1. Pt3CuAl4 in R3, Li substituting for Cu, 1 in 4: PBEsol ΔE_sub -0.28 eV
2. rhombohedral AuAg6(11-20) surface in R-3, 7.6 Å film: PBEsol surface energy γ 1.16 J/m2
3. trigonal ordered Mg0.5Zn0.5O in P3m1, neutral vacancy on the Zn sublattice (V(Zn)) (site 3 of 3), 48-atom cell: vdW-DF-cx total magnetic moment per cell 1.953 μB, max. atomic spin moment ms 0.263 μB
4. tetragonal BaAg2As2 in I4/mmm: PBEsol enthalpy of formation -0.50 eV atom⁻¹
5. rhombohedral ZnSiN2 in R-3m: revPBE+D3(BJ) effective mass of electrons 0.44 m₀
6. W2MoTe3SSe2, atomically thin sheet: HSE06@PBE (remark: doubtful) electron affinity χ 3.21 eV
7. HgZn2SeTe2 in Cm, neutral Se-on-Hg antisite, under +4.5% of biaxial strain in the (10-10) plane (on the ordered crystal's own axes), 24-atom cell: HSE06 calculated largest spacing between adjacent energy levels near the Fermi level 1.058 eV, calculated energy gap between occupied and unoccupied states 1.058 eV
8. monoclinic Li4Au2GaAs in Cm: PBEsol volume per atom 14.7 Å3/atom
9. orthorhombic TiNiSi in Pnma, (100) surface, 9.1 Å film: PBEsol work function φ 4.76 eV
10. Tl2VCS in P-6m2, N substituting for C, 1 in 7: r2SCAN electronic DOS in a window of about ±0.4 eV centered on the Fermi energy 0.240 states/eV per atom, spin polarization near EF 46.39 %, total magnetic moment per cell 7.569 μB, max. atomic spin moment ms 1.105 μB
11. orthorhombic Fe3Co2Ni in Cmmm, neutral vacancy on the Co sublattice (V(Co)), 24-atom cell: PBEsol electronic DOS in a window of about ±0.4 eV centered on the Fermi energy 0.903 states/eV per atom, spin polarization near EF -64.88 %, total magnetic moment per cell 48.12 μB, max. atomic spin moment ms 2.845 μB
12. GeIn2Te4, As substituting for Te (3-fold site) in a sheet, 1 in 16: PET-OMAD-S (machine-learned potential) ΔE_sub 1.09 eV